monoclinic Na2TlFeO4 (No. 10) was studied in MACE-MPA-0 (machine-learned potential), where its volume per atom equals 12.6 Å³/atom.